1. 4H-carborundum, O_C–V_C pair, first defect on the hexagonal (h) and second on the cubic (k) C site, net magnetic moment 1 μB when the charge is +1 and 0 μB when it is 0: HSE06 + one-dimensional multiphonon theory (remark: from an extrapolated curve; other routes probably dominate; such values missed their lab check badly, and real capture can be far faster) direct MPE hole capture cross section at 300 K (initial charge 0) 2e-20 cm², direct MPE hole capture cross section at 150 K (initial charge 0) 1.5e-20 cm², direct MPE hole capture cross section at 450 K (initial charge 0) 4.3e-20 cm², Cp (300 K, direct multiphonon capture, defect charge q = 0 before capture) 1.9e-13 cm³/s, apparent activation energy Eσ for hole capture at charge 0, from the cross-section near 300 K 0.03 eV
2. monoclinic gallium sesquioxide, S_O–V_Ga pair, CN(Ga site) = 4 O at 1.84 Å on average, CN(O site) = 3 Ga at 1.87 Å on average, total moment 0 μ_B in the +1 charge state and 1 μ_B in the 0 charge state: HSE06 + one-dimensional multiphonon theory (remark: one charge is never the lowest (negative U); the same atoms are lower as another defect; it has rearranged away from the named sites; the host also self-traps holes; such values missed their lab check badly, and real capture can be far faster) direct MPE hole capture cross section at 300 K (initial charge 0) 6.1e-19 cm², direct MPE hole capture cross section at 150 K (initial charge 0) 2.6e-19 cm², direct MPE hole capture cross section at 450 K (initial charge 0) 1.7e-18 cm², Cp (300 K, direct multiphonon capture, defect charge q = 0 before capture) 3.7e-12 cm³/s, apparent activation energy Eσ for hole capture at charge 0, from the cross-section near 300 K 0.06 eV
3. anatase titanium(IV) oxide, Mg_Ti center, net magnetization 2 μB (q = +2), 1 μB (q = +1): DD-r2SCAN + one-dimensional multiphonon theory with HSE06 coupling (remark: the same atoms are lower as another defect; the host also self-traps holes; from an extrapolated curve; such values missed their lab check badly, and real capture can be far faster) direct MPE hole capture cross section at 300 K (initial charge +1) 6.2e-16 cm²
4. rutile tin(IV) oxide, Ca_Sn center, net magnetization 1 μB (q = -1), 0 μB (q = -2): HSE06 + one-dimensional multiphonon theory (remark: the carrier changes its orbital on the way; from an extrapolated curve; near or past the s-wave limit, so it only shows fast capture; such values missed their lab check badly, and real capture can be far faster) direct MPE hole capture cross section at 300 K (initial charge -2) 2.3e-12 cm², direct MPE hole capture cross section at 150 K (initial charge -2) 5.3e-12 cm², direct MPE hole capture cross section at 450 K (initial charge -2) 1.4e-12 cm², Cp (300 K, direct multiphonon capture, defect charge q = -2 before capture) 2.3e-05 cm³/s, apparent activation energy Eσ for hole capture at charge -2, from the cross-section near 300 K -0.03 eV
5. tetragonal strontium titanium trioxide, Cd_Ti center, net magnetization 1 μB (q = -1), 0 μB (q = -2): HISS + one-dimensional multiphonon theory with HSE06 coupling (remark: one charge is never the lowest (negative U); depends on the cell's size; may include a distortion of the host itself; from an extrapolated curve; other routes probably dominate; such values missed their lab check badly, and real capture can be far faster) direct MPE hole capture cross section at 300 K (initial charge -2) 1.6e-16 cm²
6. wurtzite GaN in P63mc, Al on Ga's site next to Be on Ga's site, net spin 1 μB at charge 0 and 0 μB at charge -1: r2SCAN + one-dimensional multiphonon theory with HSE06 coupling (remark: one charge would lose its carrier to a band; from an extrapolated curve; other routes probably dominate; such values missed their lab check badly, and real capture can be far faster) direct MPE hole capture cross section at 300 K (initial charge -1) 1e-19 cm²
7. m-zirconium(IV) oxide, Pt_Zr center, spin state with total moment 1 μB for defect charge -1 and 0 μB for defect charge -2, metastable form of the defect at charge -1: HISS + one-dimensional multiphonon theory with HSE06 coupling (remark: one charge is never the lowest (negative U); the host also self-traps holes; from an extrapolated curve; other routes probably dominate; such values missed their lab check badly, and real capture can be far faster) direct MPE hole capture cross section at 300 K (initial charge -2) 9.1e-23 cm²
8. zinc-blende GaAs in F-43m, Si on As's site next to a vacancy of As, net spin 0 μB at charge +2 and 1 μB at charge +1: r2SCAN + one-dimensional multiphonon theory with HSE06 coupling (remark: one charge is never the lowest (negative U); such values missed their lab check badly, and real capture can be far faster) direct MPE hole capture cross section at 300 K (initial charge +1) 3.2e-17 cm²